Computed values

Formula	Symmetry	Method	Calculated bandgap energy [eV]
Se3 Te1 W2	P3m1	DFT-HSE06	1.29
Ga16 Ni1 O40 Sn7	Pmm2	r2SCANh	2.58
beta-manganese sulfide	F-43m	DFT-HSE06	3.36
Cs8PbSn3Te12	C2	HSE06+D3	1.28
PZT 75/25 (Pb4Zr3TiO12)	Pm	DFT-HSE06	3.92
In1 O10 Sr2 Tl1 V2	P-1	DFT-HSE06	4.13
Cl5 La5 O12 Sr1 W2	P-1	DFT-HSE06	4.59
Bi2 O15 Zr6	P21	DFT-HSE06	3.50